Calculated properties

We ran PET-OMat-S+D3(BJ) (machine-learned potential) on AgSnSb [F-43m] (+0.75% uniaxial strain along [001]) and found that its energy relative to the unstrained cell is 0.226 meV/atom and its uniaxial stress, positive in tension is 0.362 GPa.
We ran Stillinger-Weber (force field) on Zn8SeTe7 [P3m1] (-2% biaxial strain in the (10-10) plane) and found that its energy relative to the unstrained cell is 6.462 meV/atom and its mean in-plane stress, positive in tension is -1.947 GPa.
When Rb₃TlCl₄ [I4/mmm] (ε_biax = -3% in the (100) plane) is calculated with r2SCAN, the energy relative to the unstrained cell is 10.67 meV/atom and the mean in-plane stress, positive in tension is -1.766 GPa.
When Cs₂PbCl₂At₂ [I4/mmm] (+1% uniaxial deformation along [110]) is calculated with r2SCAN, the energy relative to the unstrained cell is 0.321 meV/atom and the uniaxial stress, positive in tension is 0.223 GPa.
When Cs₂BaCaZnSe₄ [Cm] (ε_biax = +2% in the (010) plane) is calculated with PET-OMAD-S (machine-learned potential), the energy relative to the unstrained cell is 2.327 meV/atom and the mean in-plane stress, positive in tension is 0.510 GPa.
We ran PBEsol on Ga₂AlP₃ [I4̄m2] (ε_biax = +1% in the (001) plane) and found that its energy relative to the unstrained cell is 1.650 meV/atom and its mean in-plane stress, positive in tension is 1.314 GPa.
We ran rVV10 on Sn₃S₂Se₄ [P3m1] (-0.5% uniaxial deformation along [0001]) and found that its energy relative to the unstrained cell is 0.056 meV/atom and its uniaxial stress, positive in tension is -0.140 GPa.
When Cs₂Y₂S₃Te [P3m1] (under biaxial strain of -4.5% in the (0001) plane, other dimensions fixed) is calculated with SCAN, the energy relative to the unstrained cell is 44.49 meV/atom and the mean in-plane stress, positive in tension is -5.329 GPa.
We ran r2SCAN on YInO₃ [Pnma] (under biaxial strain of +3% in the (001) plane, other dimensions fixed) and found that its energy relative to the unstrained cell is 26.17 meV/atom and its mean in-plane stress, positive in tension is 10.05 GPa.
We ran PBEsol on MgLi2SiTe4 [I-42m] (+2% uniaxial strain along [100], other dimensions held) and found that its energy relative to the unstrained cell is 1.516 meV/atom and its uniaxial stress, positive in tension is 0.817 GPa.
We ran PET-OMAD-S (machine-learned potential) on MoSi2-type Au₂Al (under biaxial strain of +3% in the (110) plane, other dimensions fixed) and found that its energy relative to the unstrained cell is 25.63 meV/atom and its mean in-plane stress, positive in tension is 7.721 GPa.
When Al₃GaSb₂Bi₂ [Fmm2] (-3% uniaxial deformation along [010]) is calculated with r2SCAN, the energy relative to the unstrained cell is 7.078 meV/atom and the uniaxial stress, positive in tension is -2.501 GPa.
We ran PBEsol on MgZnTe2 [P-4m2] (+0.5% biaxial strain in the (100) plane) and found that its energy relative to the unstrained cell is 0.224 meV/atom and its mean in-plane stress, positive in tension is 0.380 GPa.
We ran r2SCAN on SiSn [Imm2] (-1.5% uniaxial deformation along [001]) and found that its energy relative to the unstrained cell is 1.503 meV/atom and its uniaxial stress, positive in tension is -1.115 GPa.
We ran r2SCAN on Be₄Se₃O [P4̄3m] (-1% uniaxial deformation along [110]) and found that its energy relative to the unstrained cell is 0.799 meV/atom and its uniaxial stress, positive in tension is -1.831 GPa.
We ran GFN1-xTB (tight binding) on Mo₃S₃Se₂Te [Cm] (ε_biax = +0.75% in the (001) plane) (remark: doubtful: it relaxed to a cell whose proportions differ from the given one's by over 8%) and found that its energy relative to the unstrained cell is 1.016 meV/atom and its mean in-plane stress, positive in tension is 1.130 GPa.
When NbIrCo₂ [P4/mmm] (ε_biax = -0.8% in the (110) plane) is calculated with PET-OMat-S (machine-learned potential), the energy relative to the unstrained cell is 2.774 meV/atom and the mean in-plane stress, positive in tension is -4.231 GPa.
We ran MEAM (force field) on L12-ordered Ni₃Co (ε_biax = +0.8% in the (001) plane) and found that its energy relative to the unstrained cell is 1.069 meV/atom and its mean in-plane stress, positive in tension is 1.926 GPa.
We ran GFN1-xTB (tight binding) on AlB₄N₅ [R3m] (under biaxial strain of +1% in the (0001) plane, other dimensions fixed) and found that its energy relative to the unstrained cell is 3.147 meV/atom and its mean in-plane stress, positive in tension is 7.093 GPa.
When cassiterite (SnO₂) ([001]–[110] shear strain: +2.4%) is calculated with r2SCAN+D3(BJ), the energy relative to the unstrained cell is 2.173 meV/atom and the shear stress is 2.418 GPa.
We ran LDA on Cd₂HgZnTe₄ [P3m1] ([0001]–[112̄0] shear strain: +4.5%) and found that its energy relative to the unstrained cell is 2.752 meV/atom and its shear stress is 0.609 GPa.
We ran HSEsol on Sn₅GeSi₄C₂ [Cm] (ε_biax = -2% in the (001) plane) and found that its energy relative to the unstrained cell is 11.38 meV/atom and its mean in-plane stress, positive in tension is -4.414 GPa.
We ran r2SCAN on Mg₂ZnO₃ [I4/mmm] (-0.8% uniaxial deformation along [001]) and found that its energy relative to the unstrained cell is 0.494 meV/atom and its uniaxial stress, positive in tension is -1.986 GPa.
We ran rMS-RPBEl on ReO3-type CaZrF₆ (under biaxial strain of +2.4% in the (001) plane, other dimensions fixed) and found that its energy relative to the unstrained cell is 7.960 meV/atom and its mean in-plane stress, positive in tension is 2.781 GPa.